Calculated properties

* amorphous InGaZnO4, O atom (bonded to 1 Ga and 2 Zn; to 2 Ga and 2 Zn without the defect; 2.27 Å from the defect) at an O vacancy holding one H (charge +1; as H on metal; the missing O was bonded to 1 In, 1 Ga and 2 Zn; nearest metals Zn at 2.1 Å, Ga at 2.1 Å, In at 2.1 Å, Zn at 2.3 Å and Zn at 3.3 Å): HSE06 on r2SCAN geometries (remark: such values missed their lab check; a learned potential made the glass; the sign means little, as η is near 1) quadrupole coupling C_Q of ¹⁷O 4.28 MHz